DFT results

At the GGA-PBE level, zincblende boron phosphide (space group F4̄3m) (-3% uniaxial strain along [110]) shows a ΔE vs. the undeformed cell of 13.21 meV atom⁻¹ and a longitudinal stress in uniaxial tension (+) or compression (−) of -12.24 GPa.